Formula; Functional; Remark; Result
HfGe2 on top of InGaAs2(001); DFT-r2SCAN; -; interfacial energy -0.227 J/m^2
Im-3m Li(111) on P4/mbm Ta3B2(110); r²SCAN+rVV10; -; "work of separation per unit area 2.91 J/m^2; smallest cross-interface atomic separation 2.27 Å; contact potential -2.07 eV"
F-43m TiPtGe(110)/Fm-3m Ba2MgWO6(110) junction; r²SCAN+rVV10; -; "work of separation per unit area 1.46 J/m^2; smallest cross-interface atomic separation 1.89 Å; interface dipole (ID) 1.59 eV"
C2/m NbTe2(10-1)/Fm-3m KH(100) junction; r²SCAN+rVV10; this method failed a lab check: work of separation; work of separation per unit area 0.168 J/m^2
Fm-3m TiC(100)/Pm-3m Ca3PN(110); r²SCAN+rVV10 with HSE06 band edges; this method failed a lab check: a barrier's change between two metals on one substrate; "n-type Schottky barrier 1.67 eV; p-type Schottky barrier -0.0518 eV"
Fm-3m MgO(100)/P63/mmc BN(0001) interface; r²SCAN+rVV10 with HSE06 band edges; -; "valence band discontinuity ΔE_v (positive if higher in MgO) 0.403 eV; conduction band discontinuity ΔE_c (positive if higher in MgO) 1.58 eV"
Pm-3m CoGa(110)/I222 Ag2BaSnSe4(001), lattice match 2; r²SCAN+rVV10 with HSE06 band edges; this method failed a lab check: a barrier's change between two metals on one substrate; "n-type Schottky barrier 0.884 eV; p-type Schottky barrier -0.0115 eV"
ReO3-type ScF3; DFT-r2SCAN; -; magnetic moment 0.0 μ_B/atom